{"compound": "cubic AuAgSb(110) surface", "space_group": "F-43m, No. 216", "system": "slab thickness = 18.2 Å", "method": "r2SCAN", "density of states within about 0.2 eV of the Fermi level [states/eV per atom]": 0.383}
{"compound": "tetragonal Ta2AuAl", "space_group": "I4/mmm, No. 139", "method": "r2SCAN", "density of states within about 0.2 eV of the Fermi level [states/eV per atom]": 0.500, "mean Fermi velocity [10⁵ m/s]": 5.172}